Zn3PdCu4 (Im-3m) by HSE06 (remark: doubtful: the cell and its end members may not have kept one structure) → energy of mixing from PdCu and ZnCu in the Pm-3m structure -45.35 meV/atom